First-principles data

r2SCAN+rVV10 predicts that RbOCN (Pbcm) has a magnetic moment of 0.00 Bohr magnetons per atom.
r2SCAN+rVV10 gives Na2W4O13 (P-1) a magnetic moment of 0.00 Bohr magnetons per atom.
DFT (r2SCAN) predicts that RbScOsO6 (P312) has a magnetic moment of 0.00 Bohr magnetons per atom.
r2SCANh predicts that Li3PS4 (I-42m) has a magnetic moment of 0.00 Bohr magnetons per atom.
DFT (r2SCAN) predicts that Ba3Cu2S2F4 (Cmmm) has a magnetic moment of 0.00 Bohr magnetons per atom.
r2SCAN+rVV10 gives As2TeSe2 (Cm) a magnetic moment of 0.00 Bohr magnetons per atom.
r2SCAN+U predicts that rhombohedral BaTiO3 (R3m) has a magnetic moment of 0.00 Bohr magnetons per atom.
DFT (r2SCAN) gives Ti2CO (I41/amd) a magnetic moment of 0.00 Bohr magnetons per atom.
DFT (r2SCAN) gives ScMnBi2 (Pnnm) a magnetic moment of 1.02 Bohr magnetons per atom.
DFT (PBE) predicts that Pb2BeO3 (P321) has a magnetic moment of 0.00 Bohr magnetons per atom.
HSEsol gives BaHfTe3 (P63/mmc) a magnetic moment of 0.00 Bohr magnetons per atom.
r2SCAN+U predicts that BaYFeO4 (Pnma) (remark: the magnetic order is undecided) has a magnetic moment of 0.00 Bohr magnetons per atom.
optB86b-vdW predicts that ZrSiTe (P4/nmm) has a magnetic moment of 0.00 Bohr magnetons per atom.
DFT (r2SCAN) gives Cu4MnSe4 (P-43m) a magnetic moment of 0.00 Bohr magnetons per atom.
hybrid DFT (HSE06) gives Mn3FeGaS6 (P63) a magnetic moment of 0.00 Bohr magnetons per atom.
DFT (r2SCAN) gives K5AuSb2 (R-3m) a magnetic moment of 0.00 Bohr magnetons per atom.